First-principles data

crystal, space group, method, remark, top zone-centre optical mode [cm-1]
Tl3Ca2USe6, C2/m, r²SCAN+rVV10, without LO-TO splitting, 204